DFT results

| crystal | symmetry | case | theory | remark | result |
|---|---|---|---|---|---|
| zinc-blende Ge0.5Si0.5 | - | P_i defect, ordered model, charge +1, no free-carrier scattering, 1e20 defects/cm³ | r2SCAN + T-matrix and Boltzmann transport | this method missed its lab check on dopants that give free carriers; the real, disordered material conducts heat much less well; rough, as an atom is too loosely held to be harmonic | lattice thermal conductivity at 300 K (free paths limited by boundaries to 20 nm) 7.41 W/(m K); lattice thermal conductivity at 300 K (free paths limited by boundaries to 100 nm) 14.8 W/(m K); lattice thermal conductivity at 300 K (free paths limited by boundaries to 1000 nm) 27.5 W/(m K) |
| wurtzite AlN | P63mc | V on Al's site, charge +2, no free-carrier scattering, 1e20 defects/cm³, averaged over directions | r2SCAN + T-matrix and Boltzmann transport | this method missed its lab check on dopants that give free carriers; the defect's scattering is probably a little low | lattice thermal conductivity at 300 K (free paths limited by boundaries to 20 nm) 29.8 W/(m K); lattice thermal conductivity at 300 K (free paths limited by boundaries to 100 nm) 67.2 W/(m K); lattice thermal conductivity at 300 K (free paths limited by boundaries to 1000 nm) 130 W/(m K) |
| IGZO | R3m | Fe_In defect, ordered model, charge +2, 3 unpaired electrons, no free-carrier scattering, averaged over directions | PBEsol (partly with r2SCAN force constants) + T-matrix and Boltzmann transport | the same calculation in r2SCAN missed its lab check on dopants that give free carriers; the defect's scattering is probably a little low; leaves out scattering by the defect's spin or reorientation; the change in the bonds probably reaches beyond the atoms calculated; the real, disordered material conducts heat much less well | lattice thermal conductivity at 300 K (1e17 defects/cm³) 23.2 W/(m K); lattice thermal conductivity at 300 K (1e18 defects/cm³) 23.1 W/(m K); lattice thermal conductivity at 300 K (1e19 defects/cm³) 22.4 W/(m K); lattice thermal conductivity at 300 K (1e20 defects/cm³) 18.3 W/(m K); lattice thermal conductivity at 300 K (1e21 defects/cm³) 10.1 W/(m K) |
| 4H-carborundum | P63mc | Pt_C defect, 4H polytype, quasi-cubic (k) C site, charge +2, no free-carrier scattering, averaged over directions | PBEsol (partly with r2SCAN force constants) + T-matrix and Boltzmann transport | the same calculation in r2SCAN missed its lab check on dopants that give free carriers; the defect's scattering is probably a little low; rough, as it's largely extrapolated to long waves; from a small supercell, whose images affect the defect strongly | lattice thermal conductivity at 300 K (1e21 defects/cm³) 26.4 W/(m K) |
| C | Fd-3m | K on C's site, charge +1, 2 unpaired electrons, no free-carrier scattering | PBEsol (partly with r2SCAN force constants) + T-matrix and Boltzmann transport | the same calculation in r2SCAN missed its lab check on dopants that give free carriers; leaves out scattering by the defect's spin or reorientation; from a small supercell, whose images affect the defect strongly; rough, as it relaxed to another structure than r2SCAN's; that move may be an artifact of one k-point; rough, as its distortion may be an artifact of one k-point | lattice thermal conductivity at 300 K (1e17 defects/cm³) 2290 W/(m K); lattice thermal conductivity at 300 K (1e18 defects/cm³) 2120 W/(m K); lattice thermal conductivity at 300 K (1e19 defects/cm³) 1420 W/(m K); lattice thermal conductivity at 300 K (1e20 defects/cm³) 514 W/(m K) |
| magnesium monoxide | - | N_i defect, charge -1, no free-carrier scattering, 1e20 defects/cm³ | HSE06 (partly with r2SCAN force constants) + T-matrix and Boltzmann transport | the same calculation in r2SCAN missed its lab check on dopants that give free carriers; the defect's scattering is probably a little low | lattice thermal conductivity at 300 K (with only the defect's force-constant change, as if it had no mass) 40.1 W/(m K) |
| indium monoarsenide | - | O_As defect, charge +1, no free-carrier scattering, 1e20 defects/cm³ | r2SCAN + T-matrix and Boltzmann transport | this method missed its lab check on dopants that give free carriers; the defect's scattering is probably a little low; the host's gap nearly or wholly closes in this functional; rough, as an atom is too loosely held to be harmonic | lattice thermal conductivity at 300 K (free paths limited by boundaries to 20 nm) 2.55 W/(m K); lattice thermal conductivity at 300 K (free paths limited by boundaries to 100 nm) 4.45 W/(m K); lattice thermal conductivity at 300 K (free paths limited by boundaries to 1000 nm) 6.07 W/(m K) |
| cassiterite (tin(IV) oxide) | - | Sc_Sn defect, charge -1, no free-carrier scattering, 1e20 defects/cm³, averaged over directions | r2SCAN + T-matrix and Boltzmann transport | this method missed its lab check on dopants that give free carriers | lattice thermal conductivity at 300 K (with only the defect's mass change) 41.8 W/(m K) |